## gaseous COBr, name: bromooxocarbon
ωB97M-V//ωB97X-D3(BJ) results
remark: not checked against measurements
vertical ionization energy: 10.09 eV
electron affinity (vertical): 2.14 eV
adiabatic EA (anion relaxes to weakly associated fragments): 3.51 eV
vertical photodetachment energy of the anion (loosely associated fragments): 3.34 eV

## gaseous NF3, name: nitrogen trifluoride
PBE0-D3(BJ)//ωB97X-D3(BJ) results
vertical ionization energy: 13.38 eV

## gaseous W(CO)2, name: dicarbonyltungsten
r2SCAN-D4//ωB97X-D3(BJ) results
remark: not checked against measurements
vertical ionization energy: 7.68 eV
electron affinity (vertical): 1.58 eV
EA (adiabatic): 1.65 eV
VDE of the anion: 1.66 eV

## gaseous CFBrI2, name: bromofluorodiiodomethane
CCSD(T)//ωB97X-D3(BJ) results
vertical ionization energy: 9.46 eV

## gaseous NCl2, name: nitrogen dichloride
ωB97M-V//ωB97X-D3(BJ) results
remark: not checked against measurements
vertical ionization energy: 10.22 eV
adiabatic ionization energy: 10.00 eV
electron affinity (vertical): 1.62 eV
adiabatic EA (anion relaxes to weakly associated fragments): 2.10 eV

## gaseous La(OMe), name: methoxolanthanum
CCSD(T)//ωB97X-D3(BJ) results
remark: not checked against measurements; not a one-electron transition, so may not be a spectrum's first strong band
vertical ionization energy: 5.50 eV

## gaseous LaMe, name: methyllanthanum
CCSD(T)//ωB97X-D3(BJ) results
remark: not checked against measurements; not a one-electron transition, so may not be a spectrum's first strong band
vertical ionization energy: 5.61 eV

## gaseous Hf(NMe2)2(OH)2, name: bis(dimethylamido)dihydroxohafnium
r2SCAN-D4//ωB97X-D3(BJ) results
remark: not checked against measurements
vertical ionization energy: 7.07 eV
adiabatic ionization energy: 6.69 eV

## gaseous Al(OAc)2, name: bis(acetato)aluminium
B2GP-PLYP-D3(BJ)//ωB97X-D3(BJ) results
remark: not checked against measurements
vertical ionization energy: 7.04 eV
adiabatic ionization energy: 5.40 eV
electron affinity (vertical): 0.24 eV
EA (adiabatic, to the rearranged anion): 1.18 eV
vertical detachment energy of the isomerized anion: 2.83 eV

## gaseous RuF3, name: ruthenium trifluoride
r2SCAN-D4//ωB97X-D3(BJ) results
remark: not checked against measurements
vertical ionization energy: 10.43 eV
electron affinity (vertical): 2.31 eV
EA (adiabatic): 2.67 eV
VDE of the anion: 3.50 eV

## gaseous RuCp2, name: bis(cyclopentadienyl)ruthenium
B2GP-PLYP-D3(BJ)//ωB97X-D3(BJ) results
vertical ionization energy: 7.46 eV

## gaseous VO(NH2)2, name: diamidooxovanadium
PBE0-D3(BJ)//ωB97X-D3(BJ) results
remark: not checked against measurements
vertical ionization energy: 8.20 eV
adiabatic ionization energy: 7.91 eV
electron affinity (vertical): 0.18 eV
EA (adiabatic): 0.83 eV
VDE of the anion: 1.59 eV